DFT results

cubic diamond (C), Mg–Al complex (Mg_C–Al_C), charge 0, spin 1/2, about Cs symmetry, nucleus: Mg with 9 C at 1.82 to 2.09 Å and 1 Al at 2.16 Å, part of the defect, 3.59 Å from the atom with the most spin
functional: PBEsol on HSE06 geometries
e²qQ/h for ²⁵Mg: 8.83 MHz
net spin within the atom's Voronoi cell: 0.010 electrons

rock-salt MgO, H–Na complex (Hᵢ–Na_Mg), charge -1, spin 1/2, about C3v symmetry, nucleus: Mg with 6 O at 2.05 to 2.11 Å, 3.55 Å from the atom with the most spin, mean of 3 alike
functional: DD-PBE0 on HSE06 geometries
remark: this charge is never the stable one
e²qQ/h for ²⁵Mg: -2.66 MHz
net spin within the atom's Voronoi cell: 0.002 electrons

BN (space group F4̄3m, No. 216), Mg–C complex (Mg_B–C_B), charge +1, spin 1/2, about Cs symmetry, nucleus: Mg with 4 N at 1.83 to 1.85 Å, part of the defect, 1.85 Å from the atom with the most spin
functional: PBEsol on HSE06 geometries
e²qQ/h for ²⁵Mg: 7.71 MHz
net spin within the atom's Voronoi cell: 0.022 electrons